{"formula": "the transition state in the aqueous cleavage of the Ta-O bond of TaO(OH)2-OTaO(OH)2 (a cluster model of Ta2O5) by OH⁻", "case": "6 further explicit waters, etchant at 1 mol/L, hydrolysis; at this point: Ta-O breaks", "xc": "B3LYP-D4/C-PCM", "Ta–O distance to the leaving group [angstrom]": 3.096, "magnitude of the imaginary frequency ν‡ [cm-1]": 44}
{"formula": "third transition state in the aqueous cleavage of the Ta-O bond of TaO(OH)2-OTaO(OH)2 (a cluster model of Ta2O5) by HO2⁻ (keeping its O-O bond)", "case": "3 further explicit waters, etchant at 1 mol/L, a path on which the metal first binds the new group; at this point: H transfer", "xc": "B3LYP-D4/C-PCM", "Ta–O distance to the leaving group [angstrom]": 2.020, "magnitude of the imaginary frequency ν‡ [cm-1]": 555}
{"formula": "gas-phase protolysis TaH2Cp2(OH) + H2O → TaHCp2(OH)2 + H2", "xc": "ωB97X-D3(BJ)", "new Ta–O bond length in the first product [angstrom]": 2.04, "first-product Mayer bond order for the newly created Ta–O bond": 1.00, "net atomic charge of Ta in the first product by Hirshfeld partitioning [e]": 0.53, "second-product H–H separation for the newly formed bond [angstrom]": 0.76, "order of the new H–H bond in the second reaction product from Mayer analysis": 1.00}
{"formula": "the product complex of the gas-phase ligand exchange TaH(CH3O)4 + SiH4 → TaH2(CH3O)3 + SiH3OCH3", "case": "singlet", "xc": "ωB97X-D3(BJ)", "Ta-O internuclear distance for the bond broken in going from reactants to products [angstrom]": 2.29, "MBO(Ta–O) for the bond broken during the reaction": 0.27, "Si-H internuclear distance for the bond broken in going from reactants to products [angstrom]": 2.06, "MBO(Si–H) for the bond broken during the reaction": 0.20, "Ta–H separation for the bond created by the reaction [angstrom]": 1.84, "MBO(Ta–H) for the bond formed during the reaction": 0.75}